Calculations on CaLaYZn (space group I4/mmm) with DFT (PBEsol) yield a V/N of 30.1 Å³/atom.